With PET-OMAD-S (machine-learned potential), we obtain for ZnSiN2 [R3m] (+1.5% biaxial strain in the (10-10) plane) an energy relative to the unstrained structure of 5.016 meV per atom and an average in-plane stress (tensile positive) of 4.979 GPa.
Calculations on Cd<sub>4</sub>S<sub>3</sub>Te [No. 215] (uniaxial ε_[111] = +2.4%, ε<sub>⊥</sub> = 0) with Stillinger-Weber (force field) yield an energy relative to the unstrained structure of 5.057 meV per atom and an applied uniaxial stress (σ > 0 for tension) of 2.474 GPa.
With GGA-PBEsol, we obtain for Cd<sub>3</sub>MgSn<sub>2</sub>O<sub>8</sub> (cadmium magnesium tin oxide) [No. 6] (+1% isotropic strain within the (100) plane) an energy relative to the unstrained structure of 1.568 meV per atom and an average in-plane stress (tensile positive) of 2.280 GPa.
Calculations on an atomically thin sheet of SSb<sub>8</sub>Se<sub>6</sub>Te<sub>5</sub> (in-plane strain: +3%, biaxial) with PET-MAD-S 1.6 (machine-learned potential) yield an energy relative to the unstrained structure of 6.038 meV per atom and a mean normal membrane stress (tension positive) of 1.270 N/m.